Calculated properties

formula, symmetry, case, functional, result, measured
h-boron nitride, -, -2.4% biaxial strain in the (0001) plane, MN15, calculated bandgap energy 7.13 eV, "unstrained BN (hexagonal, P63/mmc): band gap 6.4 eV (approximate)"
Y2PtTe, R3m, -, HSE06, heat of formation -1.46 eV atom⁻¹, -
Mo2WRu3Ni6, C2/m, "-3.6% biaxial strain in the (001) plane, other dimensions held", r²SCAN, DOS within ~0.4 eV of EF 0.763 states/eV per atom; ΔE vs. the undeformed cell 75.64 meV/atom; avg. in-plane stress (+ = tension) -29.80 GPa, -
Co2Ni2GePb, P4mm, -, PBEsol+DMFT, calculated bandgap energy 0.00 eV, -
Ti2Sn, I4/mmm, -, HSE06, DOS within ~0.2 eV of EF 0.790 states/eV per atom; average Fermi velocity 2.220 10⁵ m/s, -
W3MoSe8, P-6m2, "+2.4% biaxial strain in the (0001) plane, other dimensions held", rVV10, lowest zone-centre optic mode frequency (negative when imaginary) 12.93 cm-1, -
Ge5C, P-6m2, -, LDA, calculated bandgap energy 0.00 eV, -
Cs2SnBr2Cl2I2, Fmmm, -, TASK, calculated bandgap energy 1.89 eV, -